* VMo [Fd-3m]: r2SCAN ρ(300 K) 7.8 μΩ·cm
* monoclinic S₃Zr [P2₁/m], +2% strain along the [100] axis, no transverse cell relaxation: HSE06+D3 calculated bandgap energy 1.96 eV; vs experimental value: unstrained S3Zr (ZrSe3 type, P21/m): optical gap 2.2 eV (optical absorption)
* BaSr2Ti3O9 [P4/mmm], on the lattice of BaSr2Hf3O9: HSE06 calculated bandgap energy 2.88 eV
* tetragonal IrNb₃Ru₂ [P4/mmm]: r2SCAN atomic volume 15.9 Å³ per atom
* BaLi4As2 [R-3m]: r2SCAN minimum optical phonon frequency ω_min at the Γ point (imaginary modes negative) 77.91 cm^-1
* tetragonal CdHgS₂ [P4̄m2]: HSE03 calculated bandgap energy 1.03 eV
* cubic AlSb, -3.6% biaxial strain parallel to (001): rSCAN energy relative to the unstrained structure 22.90 meV atom⁻¹, mean in-plane stress (negative in compression) -3.583 GPa
* rhombohedral B₂O₆PbSi [R3̄]: HSE06 Debye temperature from elastic constants 530.5 K
* CaNi3ZnAl [P2/m], -1.5% uniaxial strain along [100]: r2SCAN minimum optical phonon frequency ω_min at the Γ point (imaginary modes negative) 123.3 cm^-1
* cubic Co₂InMn [Fm3̄m]: HSEsol (remark: doubtful; without LO-TO splitting) highest phonon wavenumber at q = 0 (without LO–TO splitting) 233 cm^-1
* B11 AuTi [P4/nmm], +0.8% uniaxial deformation along [001]: rev-vdW-DF2 minimum optical phonon frequency ω_min at the Γ point (imaginary modes negative) 103.3 cm^-1
* MgPtH4 [Immm]: r2SCAN heat of formation -0.30 eV per atom
* Ga4AlPAs4 [R3m], -2.25% biaxial strain in the (0001) plane: PBEsol minimum optical phonon frequency ω_min at the Γ point (imaginary modes negative) 44.16 cm^-1
* tetragonal GaNiPt₂ [P4/mmm], shear strain of +4.5% between the [001] and [100] directions: HSE12s (remark: doubtful: the cells may be in different spin or electronic states, so their differences needn't come from the stated change) total magnetic moment per atom 0.42 Bohr magnetons per atom
* Cd3ZnTe3S [Pmm2], +2% uniaxial strain along [001]: Stillinger-Weber (force field) minimum optical phonon frequency ω_min at the Γ point (imaginary modes negative) 56.41 cm^-1
* tetragonal Al₂B₃N₅ [I4̄m2], at 2 GPa: r²SCAN+D3(BJ) atomic volume 7.4 Å³ per atom
* rhombohedral CaMgO₂ [R3̄m]: r²SCAN+D3(BJ) atomic volume 11.3 Å³ per atom
* AuCNS [R3m]: PBEsol calculated smallest valence-to-conduction band gap at the same k-point 1.448 eV
* triclinic Cu₂SSe₃SiSr [P1]: PBEsol heat of formation -0.78 eV per atom
* tetragonal CuGeHfSi [P4/nmm]: PBEsol (remark: without LO-TO splitting) highest phonon wavenumber at q = 0 (without LO–TO splitting) 353 cm^-1
* hexagonal MoP: PBEsol D(E) averaged from about 0.2 eV below to about 0.2 eV above EF 0.387 states/eV per atom, ⟨vF⟩ 6.276 10⁵ m/s, direction-averaged Drude plasma frequency 5.547 eV, intraband plasma energy for polarisation parallel to the basal plane 5.246 eV, Drude plasma energy ħω_p along the c axis 6.106 eV, direction-averaged resistivity scaling figure of merit (ρ0λ) 11.05 10⁻¹⁶ Ω m²
* YAuSn [P63mc]: LDA D(E) averaged from about 0.2 eV below to about 0.2 eV above EF 0.185 states/eV per atom
* rhombohedral NaO₆Pb₂Sc [R3], -0.5% biaxial strain parallel to (101̄0): PBEsol (remark: doubtful) orientationally averaged electronic relative permittivity εr,∞ 6.328, direction-averaged n(0) 2.516
* orthorhombic Ag₂GeHgSe₂Te₂ [Fmm2], -1.5% uniaxial deformation along [100]: r2SCAN atomic volume 29.3 Å³ per atom